Computed values

formula	space group	case	experiment	theory	remark	VBM depth below vacuum [eV]
stishovite (SiO2)	P42/mnm	(100) surface, 8.4 Å film	SiO2 (amorphous): ionisation energy = 9.4 eV	WC	-	8.5
ordered GaSe0.5S0.5	R3m	ultrathin sheet, 3-layer slab	-	HSE06@PBE	doubtful	6.3
InCu3O2	R-3m	(0001)-oriented surface, slab thickness = 9.8 Å	-	PBE+U	-	4.6
cubic diamond (C)	-	(111)-oriented surface, H-passivated thin film, t = 6.2 Å	-	r²SCAN+D4	-	3.9